[HSE06] Ga4B3As7 (space group R3m), ε_biax = +2% in the (0001) plane, all other strains zero: theoretical E_g^dir = 0.864 eV, energy relative to the unstrained structure = 9.825 meV/atom, mean biaxial stress (tension positive) = 4.030 GPa
[PBEsol0] Rb2PdH6 (space group Fm-3m): theoretical E_g^dir = 5.199 eV, shear modulus (VRH average) = 7.59 GPa, polycrystalline Young's modulus (Hill) = 19.57 GPa, elastic constant C11 = 25.39 GPa, elastic constant C12 = 10.55 GPa, elastic constant C44 = 7.70 GPa
[PBEsol] Zn3CaSe3Te (space group R3m): theoretical E_g^dir = 0.685 eV
[HSE06] Ti3N4 (space group Pnma): theoretical E_g^dir = 0.997 eV
[HSE06] BiZnMg3CsAs2 (space group Pmm2): theoretical E_g^dir = 1.081 eV, hole effective mass m_h* harmonically averaged over directions = 0.308 m_0
[evGW0@PBEsol] Ga2InPAs2 (space group Imm2): theoretical E_g^dir = 1.292 eV
[HSE06] Sr2SnTe3 (space group P-3m1): theoretical E_g^dir = 1.865 eV, hole effective mass m_h* harmonically averaged over directions = 0.551 m_0, shear modulus (VRH average) = 22.46 GPa, polycrystalline Young's modulus (Hill) = 56.03 GPa, elastic constant C11 = 64.43 GPa, elastic constant C12 = 17.95 GPa
[LDA] LiSeAsO (space group Cm): theoretical E_g^dir = 0.960 eV
[LDA] HfTe2I2 (space group P-1): theoretical E_g^dir = 0.856 eV
[DD-PBE0] Sb2Si3S9 (space group P6_3/m): theoretical E_g^dir = 2.874 eV
[TPSS] TiLiNaF6 (space group P312): theoretical E_g^dir = 5.242 eV
[HSEsol] IrN2 (space group P2_1/c): theoretical E_g^dir = 1.747 eV